Zn₂Be₂TeS₃ (Cm); HSE06; calculated bandgap energy 2.98 eV
Cu₃AsTe₂Se₂ (C2), +3% [001] uniaxial strain, lateral dimensions fixed; HSEsol+SOC; density of states within about 0.2 eV of the Fermi energy 0.032 states/eV per atom; strain energy Es 5.452 meV atom⁻¹; stress along the uniaxial loading direction (positive for tension) 2.475 GPa